Computed values

We ran RPBE on MoPt2-type Pt2W (remark: not checked against measurements) and found that its combined area of the spin-up and spin-down Fermi surfaces is 33.5 Å⁻², its ⟨vF⟩ is 6.13 ×10⁵ m/s and its DOS at EF is 0.611 states/(eV atom).